Computed values

According to hybrid DFT (HSE06), SrPd2GeP (I4mm) has a DOS near E_F (about ±0.2 eV) of 0.310 states/eV per atom.
At the r²SCAN+rVV10 level, SnReS2Se2 (Pm) (at 4 GPa) shows a mean atomic volume of 20.0 Å^3/atom.
According to DFT (PBEsol), Sr₂Ca₂Ga₃GeN₄ (Pm, no. 6) (in the Sr₂Ca₂Si₃GeN₄ lattice) has a nearest-neighbor distance averaged over all atoms of 1.996 Å and an average Ga-site bond length (first coordination sphere) of 1.820 Å.
At the rev-vdW-DF2 level, GaAlAsBi (Pmn21) shows a DOS near E_F (about ±0.2 eV) of 0.040 states/eV per atom.